First-principles data

Compound; Symmetry; System; Functional; Remark; Result
CH2OH adsorbed on Si-terminated MnP-type RhSi(011) (axes b < a < c); -; -; RPBE//rev-vdW-DF2; the same calculation in rev-vdW-DF2 missed its lab check; formation energy taking CH4(g), H2O(g) and H2(g) as reference states 1.40 eV
L11 PtCu; R-3m; -; r2SCAN + Boltzmann transport with electron-phonon scattering; "this method missed its lab check on Hall coefficients for a constant mean free path; so anisotropic that a polycrystal's value can lie far from the mean"; "normal Hall coefficient at 295 K (low field along a, negative for n-type conduction) 0.239 ×10⁻¹⁰ m³/C; low-field ordinary RH (295 K, H ∥ c) 1.90 ×10⁻¹⁰ m³/C; direction-averaged ordinary low-field Hall coefficient RH at 295 K (negative for electrons) 0.793 ×10⁻¹⁰ m³/C; phonon-limited Hall mobility at 295 K from direction-averaged transport coefficients 24 cm² V⁻¹ s⁻¹"
InGaZnO4 in the amorphous state; -; "H atom (of a hydroxyl; nearest O at 0.974 and 2.32 Å; its O has Ga at 1.88 Å (which has 4 O), Zn at 2.09 Å (5 O), Zn at 2.25 Å (5 O)) at interstitial H (charge +1; as a hydroxyl; nearest metals Ga at 2.4 Å, Zn at 2.5 Å, Zn at 2.7 Å, Zn at 2.8 Å and Ga at 3.0 Å)"; DFT (r2SCAN); "such values missed their lab check, which had only other elements; a learned potential made the glass"; "²H C_Q 0.272 MHz; EFG tensor asymmetry 0.05"
beta-trisilicon tetranitride; -; N_i, total magnetic moment 1 μB for q = +2 and 0 μB for q = +1; DFT (r2SCAN); "one charge would lose its carrier to a band; such values missed their lab check"; "effective phonon energy ħΩ in charge state +2, along the +2/+1 configuration coordinate 38 meV; Franck–Condon energy EFC in final charge state +1, from the ground-state geometry of initial charge state +2 1.06 eV; Huang–Rhys factor in charge state +1, starting from the geometry of charge state +2 20; effective phonon energy ħΩ in charge state +1, along the +2/+1 configuration coordinate 47 meV; PL band width W(0 K) for electron capture by the +2 state 0.43 eV"
gaseous Ru(O)H2; -; name: dihydridooxoruthenium; ωB97X-D3(BJ); -; "interatomic distance d(Ru-O) 1.654 Å; centre-to-ligand Ru–H distance 1.570 Å; angle H-Ru-H 84 °; angle between the Ru–H and Ru–O bonds 105 °"
amorphous SiO2 with 4.1 OH per nm²; -; "HfCl4 adsorbed on a full inhibitor layer of dichlorodimethylsilane (bound by SiMe2Cl2 + H* → SiC2H6Cl* + HCl; 2.8 per nm²), less one molecule per cell,, 1.45 nm² cell"; r2SCAN+rVV10; "one patch of a glass that a learned potential made; the slab has a lower form"; "shortest hafnium–oxygen distance, from the molecule to the surface 2.30 Å; height of the precursor Hf atom above the topmost heavy atom of the undisturbed layer -1.1 Å; Q_Bader(adsorbate) -0.03 e"
normal spinel magnesium aluminium oxide; -; Cr_i; DD-RSH-CAM; -; nearest-neighbor Cr-O distance (charge state -3) 1.90 Å
diffusion of the pair of substitutional S and a vacancy on Si sites along the (211) twin boundary in C11b WSi2; -; -; DFT-PBEsol; not checked against measurements; "migration barrier Em, [1-20] direction 1.58 eV; migration barrier Em, [21-5] direction 1.99 eV; lowest activation energy for migration along the boundary minus that in the bulk 0.36 eV; migration barrier in the easiest direction minus the bulk's, plus the segregation energy -0.99 eV"
vacancy of S beside a vacancy of S across the layer in free-standing monolayer GeS (puckered); -; -; r2SCAN+rVV10; "depends on the cell's size; not checked against measurements"; "formation enthalpy of the neutral defect relative to α-S 3.64 eV; neutral defect formation energy (Ge-rich) 3.00 eV; neutral defect formation energy (S-rich) 3.64 eV"
gas-phase reaction e + ZnCl(NiPr2) → Zn(NiPr2) + Cl⁺ + 2e; -; -; ωB97M-V//ωB97X-D3(BJ); not checked against measurements; thermochemical threshold Eth(0 K) 17.69 eV
the gas-phase dissociative ionization e⁻ + Cr(PF3) → Cr + PF3⁺ + 2 e⁻; -; -; r2SCAN-D4//ωB97X-D3(BJ); not checked against measurements; thermochemical threshold Eth(0 K) 11.23 eV
one Al atom adsorbed on clean p(2×2)-reconstructed Si(100) with asymmetric dimers; -; -; transition-state theory on PBEsol with r2SCAN+rVV10's prefactor; the same calculation in r2SCAN+rVV10 missed its lab check on barriers; "adatom hop rate per path along the easy diffusion direction at 25 °C 33000 s⁻¹; adatom hop rate per path along the easy diffusion direction at 100 °C 1.3e+06 s⁻¹; adatom hop rate per path along the easy diffusion direction at 250 °C 9e+07 s⁻¹; adatom hop rate per path along the easy diffusion direction at 400 °C 9.4e+08 s⁻¹"